B3 Cr5 [I4/mcm, No. 140], 12 GPa
functional: r2SCAN meta-GGA
ΔV/V<sub>0</sub>: -3.524 %

Sr2W2N5 [C2/m]
functional: PET-OMAD-S (machine-learned potential)
min. optical phonon freq. at Γ (imag. as negative): -58.93 1/cm

Ag6CdGa [P4/mmm]
functional: vdW-DF3-opt2
electronic density of states near the Fermi level (within about 0.2 eV): 0.319 states/eV per atom

Al1 B2 O6 Y1 [R-3, No. 148]
functional: HSE06 hybrid DFT
density: 3.992 g cm⁻³
average distance from each atom to its closest neighbor: 1.520 Å
unit-cell parameter a: 4.694 Å
c-axis lattice parameter: 15.27 Å
average distance from the Al site to its 6 nearest neighbors: 1.914 Å